DFT results

Compound & Space group & System & Theory & Remark & Result \\
\hline
D03 Fe3Al & - & Pb at the Al position, doped with 25% lead & r2SCAN & - & density of states within about 0.4 eV of the Fermi level 0.721 states/eV per atom; spin polarisation near the Fermi level -53.06 %; net spin moment of the cell 30.42 μB; largest spin moment on one atom 2.754 μB \\
BaAu2Ga2 & I4/mmm & neutral H interstitial, 25-atom cell, from the pure elements & MACE-MPA-0 (machine-learned potential) & - & formation energy 0.00 eV \\
InGa6P3Sb4 & Cm & neutral missing P atom (site 1 of 3), 42-atom simulation cell, with respect to the elemental phases & PET-OMAD-S (machine-learned potential) & - & formation energy 2.60 eV \\
Ag5In & R3m & Mg at the In position, 1-in-4 replacement & OFR2 & doubtful & density of states within about 0.4 eV of the Fermi level 0.273 states/eV per atom \\
Zr4AsN2S & P-6m2 & - & PBEsol & - & volume 15.0 Å³ per atom \\
CsTe2O6 & Fd-3m & neutral H interstitial, 36-atom cell & PBEsol & - & density of states within about 0.4 eV of the Fermi level 0.086 states/eV per atom \\
TiIrAl5 & P4/mmm & - & HSE06 & - & density of states within about 0.4 eV of the Fermi level 0.313 states/eV per atom \\
Ba4AsP & P4/mmm & - & PBEsol & - & density of states within about 0.2 eV of the Fermi level 0.808 states/eV per atom; shear modulus (Hill average) 10.34 GPa; Young's modulus (Hill average) 27.88 GPa; elastic constant C11 44.49 GPa; elastic constant C12 30.40 GPa; elastic constant C13 17.56 GPa \\
V3Mo2Cr4 & P-3m1 & (10-10) surface, 10.8 Å film & r2SCAN & - & mean distance to the nearest neighbour 2.438 Å; distance between the film's outermost nuclei 9.435 Å; shortest distance between two atoms 2.326 Å \\
tetragonal GeP & - & neutral missing Ge atom, simulation box of 32 atoms & r2SCAN & - & mean outward shift of the defect site's first shell of neighbours 0.053 Å; largest shift of a host atom 0.219 Å \\
In2GaAl3As6 & P3m1 & Sn at the In position (site 2 of 2), 1-in-8 replacement & PBEsol & doubtful & substitution energy 0.77 eV \\
Zr2NbAg & P4/mmm & (1 1 0)-oriented surface, 9.6 Å thick & LDA & doubtful: it includes the strain energy of another functional's geometry & surface energy 2.01 J/m² \\
Co4CuAl5 & P4/mmm & - & PBEsol & - & formation energy -0.54 eV per atom \\
Rb2NaErF6 & Fm-3m & - & HSE06 & doubtful & theoretical widest gap near the Fermi level 6.469 eV \\
Sr2AuSb & Fm-3m & neutral missing Au atom, simulation box of 32 atoms & r2SCAN+D4 & doubtful & net spin moment of the cell 0.926 μB \\
Pd6Zn2B & Fm-3m & (1 1 1)-oriented surface, 18.3 Å thick & r2SCAN+D3(BJ)-ATM & - & work function 4.74 eV \\
h-TiAl2 & - & Ru at the Al position (site 1 of 3), 1-in-24 replacement & MACE-MPA-0 (machine-learned potential) & - & substitution energy -0.32 eV \\
CoIrIn4 & I422 & - & PBEsol+DMFT & - & theoretical band gap 0.00 eV \\
Pb5Se2Te3 & I4/mmm & (1 0 0)-oriented surface, 4.5 Å thick & PBEsol & - & surface energy 0.25 J/m² \\
Sc9NbGe6 & P-6 & close pair & HSE12s & doubtful: it includes the strain energy of another functional's geometry & interaction energy of the pair (negative for attraction) -0.513 eV \\
Ag2CdSiSe2Te2 & Fmm2 & (1 1 0)-oriented surface, 12.1 Å thick & r2SCAN & doubtful: the cells may differ in a second way, such as a distortion that only some of them made, so their differences needn't come from the stated change & ionization energy 5.71 eV \\
Cd2Zn3S3Se2 & R3m & (11-20) surface, 8.0 Å film & PBEsol & - & electron affinity 4.07 eV \\
Nb3Ir4Zn & P4/mmm & - & r2SCAN+D3(BJ)-ATM & - & density of states within about 0.2 eV of the Fermi level 0.752 states/eV per atom \\
RbMgAgTe2 & I-4m2 & (1 0 0)-oriented surface, 6.7 Å thick & HSE06 & - & mean distance to the nearest neighbour 2.908 Å; distance between the film's outermost nuclei 5.253 Å; shortest distance between two atoms 2.682 Å \\